Calculated properties

hexagonal Hf5MoN6 (space group P-62m); PET-OMat-S (machine-learned potential); polycrystalline shear modulus in the Voigt-Reuss-Hill approximation: 145.4 GPa; aggregate Young's modulus Y (VRH): 367.9 GPa; C11: 479.4 GPa; C12: 142.3 GPa; C13: 155.2 GPa; C33: 487.7 GPa